At the PBEsol on r2SCAN+rVV10 geometries level, Ba-substituted perovskite SrTiO₃ (3 Ba on Sr sites per 4 formula units) (lowest arrangement found, (111) film at 0% biaxial strain, space group Pm, pseudocubic axes a ≤ b ≤ c) (remark: this method missed its lab check; for one orientation of the dopants) shows an a-axis high-frequency permittivity ε∞ of 6.07, an ε∞ along b of 5.97 and a high-frequency dielectric constant along c of 5.97.